Simulation summary

We ran HSE06 + SOC on electrons in MgSiAsP (space group I2$_{1}$2$_{1}$2$_{1}$) and found that its peak τ-scaled power factor σS²/τ at 300 K under the constraint abs(S) ≥ 100 μV K⁻¹ is 2.4 ×10¹⁰ W/(m K² s), its peak τ-scaled power factor σS²/τ at 600 K under the constraint abs(S) ≥ 100 μV K⁻¹ is 15 ×10¹⁰ W/(m K² s) and its peak τ-scaled power factor σS²/τ at 900 K under the constraint abs(S) ≥ 100 μV K⁻¹ is 33 ×10¹⁰ W/(m K² s).

When RhTeCl (space group C2/m) is calculated with r²SCAN+rVV10, the heat of formation is -0.70 eV/atom.

We ran r²SCAN on AlSrSiN$_{3}$ (space group P2$_{1}$) and found that its k²_max (thickness-shear mode) is 3.9 %, its max. e31,f (clamped film) is 0.69 C m⁻² and its largest energy harvesting figure of merit e$_{31}$,f²/ε is 4.5 GPa.

When sphalerite-type cadmium(II) selenide is calculated with r²SCAN+rVV10 and r²SCAN, the maximum e$_{33}$ over all directions is 0.25 C m⁻², the largest longitudinal piezoelectric modulus d is 5.7 pC/N, the maximum piezoelectric strain constant in shear is 9.9 pC/N, the magnitude of the piezoelectric charge constant under hydrostatic pressure is 0.0 pC/N, the maximum longitudinal piezoelectric voltage coefficient is 64.1 mV m/N and the max. thickness-mode k² is 0.8 %.

When PtCuPS$_{2}$ (space group Cmc2$_{1}$) (at 600 kelvin) is calculated with r²SCAN, the median group velocity of heat-carrying phonons along the direction of lowest thermal conductivity is 2.0 km/s and the median phonon lifetime (heat-carrying modes, minimum-κ direction) is 28 ps.

We ran r²SCAN on LaY3Sc4O12 (space group Pm) (remark: signs depend on the cell's orientation) and found that its r42 (ionic) is -0.49 pm/V, its r23 (ionic) is 0.48 pm/V, its r62 (ionic) is 0.35 pm/V, its r21 (ionic) is -0.42 pm/V, its r33 (ionic) is -0.29 pm/V and its r13 (ionic) is 0.22 pm/V.

When AgCaO$_{2}$ (space group Cmmm) is calculated with r²SCAN (remark: has imaginary modes), the lowest phonon frequency ω$_{min}$ (imaginary shown as negative) is -108 cm^-1.

We ran r²SCAN+rVV10 on CdBa$_{2}$S$_{3}$ (space group Pnma) (at 300 kelvin) and found that its lattice thermal conductivity κ$_{L}$ of an individual 100 nm crystallite along the a axis is 1.3 W/mK, its single-grain lattice thermal conductivity κ$_{l}$ (b axis, 100 nm grain) is 2.0 W/mK and its intragranular κ$_{lat}$ along the c axis (grain size 100 nm) is 1.0 W/mK.

When holes in Ag2SiF6 (space group C2/m) is calculated with HSE06 + SOC (remark: The holes are so heavy that they may hop rather than move in bands, which the calculation assumes), the thermoelectric power at 900 K and a carrier density of 1e+18 cm⁻³ is 940 uV/K, the thermoelectric power at 900 K and a carrier density of 1e+19 cm⁻³ is 741 uV/K, the thermoelectric power at 900 K and a carrier density of 1e+20 cm⁻³ is 543 uV/K and the thermoelectric power at 900 K and a carrier density of 1e+21 cm⁻³ is 345 uV/K.

When cubic Mn$_{7}$SrO$_{12}$ is calculated with r²SCAN+U, the pressure coefficient dω/dp of the highest optical phonon is 4.5 cm-1/GPa, the mode gamma of the highest-energy phonon is 1.52, the γ$_{min}$ for phonon modes with ω ≥ 50 cm-1 is -0.1 and the bulk modulus is 196 GPa.

We ran r²SCAN on rhombohedral barium bismuth oxide and found that its wavenumber ν̃ of the most intense IR line is 431 cm^-1, its highest infrared intensity among the vibrational modes is 1747 km/mol, its total infrared intensity is 5610 km/mol and its highest polar LO phonon frequency is 525 cm^-1.

We ran r²SCAN+rVV10 on ZnCaSrSbP (space group Cmc2$_{1}$) (at 600 kelvin) and found that its median group velocity of heat-carrying phonons along the direction of lowest thermal conductivity is 1.9 km/s and its median phonon lifetime (heat-carrying modes, minimum-κ direction) is 9.8 ps.